ErRh3C (Pm-3m) by LDA → magnetic moment per atom 0.57 Bohr magnetons per atom
YZnGaO4 (R3m) by SevenNet-0 (machine-learned potential) → formation enthalpy -2.37 eV/atom